{"compound": "(110) Sc2RhZn surface", "space_group": "P4/mmm", "system": "film thickness 9.1 Å", "method": "PET-OMat-S (machine-learned potential)", "E_surf [J/m²]": 1.2}
{"compound": "(11-20) Ba2AuCuAs2 surface", "space_group": "P-6m2", "system": "film thickness 8.8 Å", "method": "r²SCAN", "E_surf [J/m²]": 0.7}
{"compound": "(11-20) Fe5Si surface", "space_group": "P-3m1", "system": "film thickness 5.9 Å", "method": "PET-OMat-S (machine-learned potential)", "E_surf [J/m²]": 2.4}
{"compound": "(10-10) Ag3AuSe2 surface", "space_group": "R32", "system": "film thickness 6.3 Å", "method": "LDA", "remark": "doubtful: it includes the strain energy of another functional's geometry", "E_surf [J/m²]": 0.4}